Q: What does WC give for Ta2RuAl in Immm?
A: The calculated band-gap energy is 0.00 eV.

Task: estimate the r²SCAN result for Sr2CdO3 in Imm2.
Answer: average volume per atom 15.8 Å3/atom

Task: estimate the LDA+U result for GdGa3O6 in R3 (uniaxially strained by +1.2% along [0001]).
Answer: total magnetic moment per atom 0.70 μB per atom

Task: estimate the GGA-PBEsol result for La2LuSnN in P4/mmm.
Answer: formation energy -1.04 eV/atom